Calculated properties

When the Mn(Mg) defect in periclase (MgO) (charge 0, spin 5/2, about Oh symmetry, nucleus: Mn with 6 O at 2.16 Å, part of the defect and with the most spin) is calculated with HSE06 (remark: not checked against measurements), the manganese-55 quadrupolar coupling constant is 0.00 MHz.
We ran DD-PBE0 on HSE06 geometries on the Mn(Ga)–V(N) complex in wurtzite GaN (No. 186) (charge -1, spin 2, about C1 symmetry, nucleus: Mn with 3 N at 2.10 to 2.14 Å, part of the defect and with the most spin) (remark: not checked against measurements; may be spin-contaminated) and found that its manganese-55 quadrupolar coupling constant is -34.0 MHz.